{"compound": "a-InGaZnO4 cooled at a rate of 270 × 10¹² K/s", "system": "O atom (bonded to 2 In and 1 Zn at 1.87 to 2.21 Å), sample 1, generated by quenching, no defect introduced", "method": "r²SCAN with semicore states", "remark": "such values missed their lab check; a learned potential made the glass", "¹⁷O quadrupole coupling constant (C_Q) [MHz]": 6.18}
{"compound": "gas-phase reaction CH2CHCHCHCCH → CH2CCHCHCCH + H", "method": "CCSD(T)//PBE0-D3(BJ)", "reaction enthalpy ΔrH at T = 298 K [kJ mol⁻¹]": 406.9}
{"compound": "amorphous In-Ga-Zn oxide (In:Ga:Zn = 4:2:3)", "system": "Ga atom (bonded to 4 O; 2.43 Å from the defect) at interstitial H (charge -1; as a hydroxyl; nearest metals Ga at 2.4 Å, Zn at 2.5 Å, Ga at 2.8 Å, Ga at 2.9 Å and In at 3.0 Å)", "method": "r2SCAN", "remark": "not checked against measurements; a learned potential made the glass; it may ionize in a larger cell; metals trap two of the electrons, and in HSE06 such forms are almost never as stable as charge +1; includes a lasting rearrangement of the glass; without the cell's charged background, about 0.2 eV higher per unit of positive charge; with the core hole its sign may differ", "Ga 1s binding energy shift in the initial-state approximation, relative to the Ga mean in the pristine film [eV]": 0.16, "Ga 1s binding energy shift without final-state effects, relative to the same atom in the absence of the defect [eV]": 0.10}
{"compound": "amorphous In-Ga-Zn-O (In:Ga:Zn = 2:2:1)", "system": "O atom (bonded to 3 Ga; 3.24 Å from the defect) at interstitial H (charge -1; as a hydroxyl; nearest metals Zn at 2.4 Å, Ga at 2.5 Å, In at 2.5 Å, In at 3.0 Å and Ga at 3.2 Å)", "method": "LAK on r²SCAN geometries", "remark": "such values missed their lab check; a learned potential made the glass; it may ionize in a larger cell; metals trap two of the electrons, and in HSE06 such forms are almost never as stable as charge +1", "¹⁷O quadrupole coupling constant (C_Q) [MHz]": 5.45}
{"compound": "In", "space_group": "I4/mmm, No. 139", "system": "body-centred tetragonal structure, in tension along [110], other stresses relaxed", "method": "RPBE", "remark": "in r2SCAN the structure is unstable, or nearly so, even before it's strained", "true stress σ at a tensile strain of 15% [GPa]": 1.39, "true stress σ at a tensile strain of 17.5% [GPa]": 1.76, "true stress σ at a tensile strain of 20% [GPa]": 2.10, "true stress σ at a tensile strain of 20.3% [GPa]": 2.12}
{"compound": "the reaction H2O* + I* → HI* + OH* on Co/Si-terminated CoSi(100)", "method": "rev-vdW-DF2", "stretched O-H bond length in the TS geometry (bond breaking) [angstrom]": 2.79, "dTS(H-I), forming bond [angstrom]": 1.65, "transition-state imaginary-mode wavenumber with immobile slab atoms, sign dropped [1/cm]": 50, "net charge on the adsorbate at the saddle point (Bader partitioning) [e]": -0.69, "ZPE difference between transition state and initial state [eV]": -0.15}
{"compound": "diffusion of the Si self-interstitial along the coincidence interface of B20 CoSi(001) with Ru(0001)", "system": "surface cell ratio 5:15, misorientation 11.6°, Ru strain ε1 = 2.5%, ε2 = -1.4%", "method": "RPBE", "remark": "the same calculation in r2SCAN missed its lab check; an idealized interface; not relaxed in its magnetic state; the interface was relaxed in a higher electronic state", "migration barrier along [100] [eV]": 1.66, "migration barrier along [010] [eV]": 1.66}
{"compound": "P-substituted Si3Ge (P-4m2 host, Ge-site dopant fraction 12.5%, N_P = 1.5×10²¹ cm⁻³)", "system": "chemically ordered alloy, periodic neutral impurities, r2SCAN lattice of the undoped host, spin-orbit coupling neglected", "method": "LAK on r²SCAN geometries", "remark": "not checked against measurements", "computed host Eg without dopants [eV]": 0.929}
{"compound": "the gas-phase dissociation GeF4(OMe2)⁺ (in loosely held pieces) → GeF4⁺ + Me2O", "method": "ωB97M-V//ωB97X-D3(BJ)", "remark": "not checked against measurements", "0 K dissociation energy [eV]": 5.14}
{"compound": "pristine Co(0001)", "system": "ordered monolayer of the phosphonic acid C11H25O3P (R-PO(OH)2 → RPO3H* + ½ H2, R = undecyl), grafting density 3.17 molecules/nm², 1 per simulation cell", "method": "BEEF-vdW on rev-vdW-DF2 geometries", "remark": "not checked against measurements", "average reaction energy per adsorbate (uncoated surface and gas as reference, negative = favourable) [eV]": -1.84, "surface work function prior to functionalisation [eV]": 5.13}
{"compound": "In-Ga-O in the amorphous phase (In:Ga at. ratio 1:1)", "system": "H atom (neighbours Ga at 1.64 Å (which has 4 O), In at 2.09 Å (5 O); nearest O at 2.48 and 2.54 Å) at an O vacancy holding one H (charge -1; as H on metal; the missing O was bonded to 1 In and 2 Ga; nearest metals In at 1.5 Å, Ga at 1.7 Å, Ga at 2.7 Å, Ga at 3.5 Å and In at 3.7 Å)", "method": "r2SCAN", "remark": "such values missed their lab check, which had only other elements; a learned potential made the glass; metals trap two of the electrons, and in HSE06 such forms are almost never as stable as charge +1", "C_Q (e²qQ/h) of ²H [MHz]": 0.068, "electric-field-gradient (EFG) asymmetry η": 0.16}
{"compound": "Sc", "space_group": "P63/mmc, No. 194", "system": "glide on (10-10) with slip vector 1/3[-12-10]", "method": "r2SCAN", "magnitude of the slip vector [angstrom]": 3.329}
{"compound": "polar orthorhombic (Pca21) Hf0.5Zr0.5O2 with C on 3.12% of the cation sites", "system": "stress-free, one quasi-random Zr16Hf15CO64 cell", "method": "HSE06", "remark": "not checked against measurements", "VRH bulk modulus [GPa]": 203, "Hill-averaged shear modulus [GPa]": 105}
{"compound": "SiC", "space_group": "P63mc, No. 186", "system": "S_C at the C core of the basal-plane 30° Shockley partial dislocation, 4H polytype, Burgers vector 1/3⟨1-100⟩, line along ⟨11-20⟩, glide plane (0001), core structure: glide set, with its core atoms paired along the line, one defect per 12.3 Å of line", "method": "HSE06 on r²SCAN geometries", "remark": "the same calculation in r2SCAN missed its lab check in Si", "binding energy to the dislocation (positive = attractive) at a Fermi level 0.46 eV above the VBM [eV]": 0.70, "binding energy to the dislocation (positive = attractive) at a Fermi level 2.39 eV above the VBM [eV]": 3.47}
{"compound": "gas-phase reaction Zn(NEtMe)2 → Zn(NHMe)(NEtMe) + C2H4", "method": "ωB97M-V//PBE0-D3(BJ)", "remark": "not checked against measurements", "one-step enthalpic barrier at 298 K [kJ mol⁻¹]": 267.6, "single-step barrier height in Gibbs free energy at 298 K and 1 bar [kJ mol⁻¹]": 267, "single-step barrier height in Gibbs free energy at 500 K and 1 bar [kJ mol⁻¹]": 266, "single-step barrier height in Gibbs free energy at 700 K and 1 bar [kJ mol⁻¹]": 265}
{"compound": "(Na, Sc)-codoped ZnO in the rocksalt structure (4.17% and 4.17% of cation sites, respectively)", "system": "σ = 0, single SQS configuration, Zn44Na2Sc2O48", "method": "r²SCAN+rVV10", "remark": "this method missed its lab check", "ΔE vs. wurtzite (B4) [meV per formula unit]": 92.9}
{"compound": "amorphous In-Ga-Zn-O (In:Ga:Zn = 3:1:1)", "system": "O atom (bonded to 3 In and 1 Ga; 3.12 Å from the defect) at an O vacancy (charge 0; the missing O was bonded to 1 In and 2 Ga; nearest metals Ga at 1.6 Å, In at 1.7 Å, Ga at 2.4 Å, Zn at 2.6 Å and In at 3.4 Å)", "method": "r2SCAN", "remark": "such values missed their lab check; a learned potential made the glass", "¹⁷O quadrupole coupling constant (C_Q) [MHz]": 3.52, "electric-field-gradient (EFG) asymmetry η": 0.64}
{"compound": "bare Mo(110)", "system": "MoO2Cl2 adsorbed on a full inhibitor layer of 1,2,4-triazole (bound by triazole → C2H3N3*; 2.6 per nm²), less one molecule per cell,, 1.54 nm² cell", "method": "transition-state theory on optB88-vdW//r²SCAN+rVV10", "remark": "not checked against measurements; with estimated vibrations", "Arrhenius activation energy of molecular desorption at 400 °C [eV]": 4.50, "common logarithm of k_des in s⁻¹ for the molecularly adsorbed species leaving intact at 250 °C": -25.2, "common logarithm of k_des in s⁻¹ for the molecularly adsorbed species leaving intact at 400 °C": -15.5, "common logarithm of k_des in s⁻¹ for the molecularly adsorbed species leaving intact at 550 °C": -9.4}
{"compound": "β-Si3N4(0001) with 6.0 NH2 and 6.0 NH per nm²", "system": "C atom (in C6H16HfN2; bonded to 3 H and N; one of 2 alike) of the adsorbed product of the step N-H* + N-Hf(NEtMe)3* → (N)2Hf(NEtMe)2* + HNEtMe (earlier: Hf(NEtMe)4 binds at N-H and loses NEtMe as HNEtMe), coverage 0.67 per nm²", "method": "HSE06 ΔSCF on r²SCAN+rVV10 geometries", "remark": "its lab check passed, but had no case like this; the product may have lower forms", "binding energy Eb of the carbon 1s level with respect to the vacuum level of the surface without adsorbates (calibrated to one measured line) [eV]": 289.67}
{"compound": "gaseous GaH(NH2)2", "system": "name: diamidohydridogallium", "method": "r²SCAN-D4//ωB97X-D3(BJ)", "remark": "not checked against measurements", "ionization energy (adiabatic) [eV]": 8.62}
{"compound": "C54 TiSi2", "space_group": "Fddd", "system": "Sn on Ti's site next to a vacancy of Ti, in the lowest form on its migration path", "method": "r2SCAN", "remark": "a rival form or path lies close; not checked against measurements", "algebraically smallest eigenvalue of Pij, the elastic dipole tensor (positive if the crystal expands) [eV]": 0.8, "second-largest principal component of the elastic dipole tensor (positive if the defect expands the lattice) [eV]": 10.0, "maximum eigenvalue of the elastic dipole tensor Pij (positive = expansive) [eV]": 13.5}
{"compound": "amorphous In-Ga-Zn-O (In:Ga:Zn = 1:3:6)", "system": "Zn atom (neighbours O at 1.94, 1.94, 2.02 and 2.27 Å; nearest metal Ga at 3.01 Å; 4.87 Å from the defect) at an O vacancy (charge +1; the missing O was bonded to 1 Ga and 2 Zn; nearest metals Zn at 1.6 Å, Ga at 1.8 Å, Zn at 2.4 Å, Zn at 2.6 Å and Ga at 2.8 Å)", "method": "HSE06 on r²SCAN geometries", "remark": "a learned potential made the glass; this form is never the stable one in HSE06", "spin-up minus spin-down s-electron count in the atomic PAW sphere [electrons]": 0.002, "p spin population ρp inside the atom's PAW sphere [electrons]": 0.002, "d component of the site-projected spin magnetisation (PAW sphere) [electrons]": 0.002}
{"compound": "wz-GaN with a cation-site Y concentration of 25%", "system": "0 GPa, Ga36Y12N48 quasirandom supercell, single configuration, one polar domain", "method": "r²SCAN+rVV10", "remark": "this method missed its lab check", "d33 [pm/V]": 11.4, "d31 [pm/V]": -5.1, "d15 [pm/V]": -5.3, "thin-film piezoelectric coefficient d33,f along c, substrate-clamped [pm/V]": 6.67}
{"compound": "adlayer of Me-amd on Al-terminated θ-CuAl2(001)", "system": "1.46 nm² cell, Me-amd: N,N'-dimethylacetamidinate", "method": "rev-vdW-DF2", "remark": "the surface itself rearranges", "work function of the adsorbate-covered surface at 4.1 per nm² [eV]": 1.78, "average QTAIM (Bader) charge per adsorbate at 4.1 nm⁻² [e]": -1.01}